Calculated properties

We ran LDA on the magnesium nickel boride Mg4NiB15 (#8) (middle pair) (remark: doubtful: it includes the strain energy of another functional's geometry) and found that its pair binding energy (negative = bound) is -0.374 eV.